DFT results

crystal, symmetry, functional, remark, result
Co1 Ni1 Ti6, I4/mmm, r²SCAN, -, volume 15.2 Å³/atom
Cs6 O1 Po2, P-3m1, r2SCAN shifted to the HSE06 gap+SOC, -, refractive index at 589 nm (across c) 2.45; refractive index at 589 nm (along c) 2.61
Zr4Ti, Ibam, r²SCAN, -, "electrons per atom (filled shells, Zr 4d) 3.1; band centre from the Fermi level (filled shells, Zr 4d) -1.30 eV; electrons per atom (filled shells, Ti 3d) 2.9; band centre from the Fermi level (filled shells, Ti 3d) -1.15 eV"
N1 Ti1 Zr3, Pm-3m, r²SCAN, -, unscreened plasma energy of free electrons 3.09 eV; lowest plasmon 16.77 eV; plasmonic quality −ε1/ε2 at 633 nm 0.04; sunlight absorbed by an opaque piece 43 %; daylight through a 10 nm film 28 %; mean interband ε2 from 800 to 2500 nm 41
Cl6 Cr1 In2 Li1, Fm-3m, r2SCAN+U, -, mean Bader charge (Li) 0.92 e; mean Bader charge (In) 0.85 e; mean Bader charge (Cr) 1.68 e; mean Bader charge (Cl) -0.72 e
C11H5N3O4, P-1, r2SCAN+rVV10, -, computed band gap 1.66 eV
SrY4Se5, R-3m, HSE06, -, computed band gap 0.00 eV
Bi2 Cs5 Cu1, R-3m, r2SCAN+rVV10, -, volume 45.0 Å³/atom
Au6 Ba14 Ir3, P3m1, r²SCAN, -, states at the Fermi level per eV per atom of its element (Ba 5d) 0.63; states at the Fermi level per eV per atom of its element (Ir 5d) 0.15; states at the Fermi level per eV per atom of its element (Au 5d) 0.024
Mn2(HPO3)F2, Pnma, r2SCAN+U, -, mean Bader basin volume (Mn) 10.2 Å³; mean Bader basin volume (H) 9.0 Å³; mean Bader basin volume (P) 3.7 Å³; mean Bader basin volume (O) 15.4 Å³; mean Bader basin volume (F) 14.1 Å³
Ba3 F10 Nb1, Cmcm, HSE06, -, sizes of the largest moments within atomic spheres (Nb) 0.51 μB
Br6 La3 N1, Pbca, r2SCAN+rVV10, -, electron mass (along b) 10 m_e; electron mass (along a) 12 m_e; electron mass (along c) 30 m_e
Na3 S1 Se3 Ta1, R3m, r2SCAN+rVV10, -, energy of formation -1.10 eV/atom
Bi1 Ni2 Te2, P63/mmc, r2SCAN+rVV10, -, interband ε2 (0.5 eV) 68; interband ε2 (0.75 eV) 55; interband ε2 (1 eV) 48; interband ε2 (1.25 eV) 27; interband ε2 (1.5 eV) 24; interband ε2 (2 eV) 18
K2 Mg1 Pu1 Se4, P2/m, r2SCAN+rVV10 shifted to the HSE06 gap, -, computed onset above band gap 0.11 eV; onset of direct absorption at 10 per μm 1.97 eV; direct absorption at 589 nm 9.5 per μm; efficiency of an ideal solar cell 0.5 μm thick by direct absorption 27.1 %
Ca3 Cu6 Si2, Im-3m, r²SCAN, -, computed band gap 0.00 eV
Fe1 O24 P6 Sb3, R3, r2SCAN+U, -, effective density of valence states at 300 K 8.5e+20 per cm³; distance to the next valence band of its spin 0.00 eV; distance to the valence top of the other spin 0.01 eV
K2NiF4-type Rb2NiF4, -, r2SCAN+U, -, bulk modulus 48 GPa
Cu1 Rh2, P-3m1, r²SCAN, "metallic, and in good metals electrons carry most of the heat", bulk over shear modulus 2.13; longitudinal sound speed 5.80 km/s; transverse sound speed 3.11 km/s; mean sound speed 3.48 km/s; Debye temperature 439 K; minimum lattice thermal conductivity 1.2 W/(m K)
BeGeN2, I-42d, r²SCAN, -, mean Bader basin volume (Be) 1.6 Å³; mean Bader basin volume (Ge) 8.3 Å³; mean Bader basin volume (N) 13.5 Å³
ZrPd9Al2, P4/mmm, r²SCAN, -, resistivity times mean free path along worst axis 20.1 ×10⁻¹⁶ Ω m²
Ca1 Pd6 Zr1, P4/mmm, r²SCAN, -, reflectance (450 nm) 58 %; reflectance (550 nm) 62 %; reflectance (633 nm) 56 %; reflectance (650 nm) 54 %
Am1 K3 O7 Si2, Cmcm, HSE06, -, computed band gap 3.35 eV
Na1 O8 P2 Te1, C2/m, r²SCAN, -, states at Fermi level with spin-orbit coupling 0.16 per eV per atom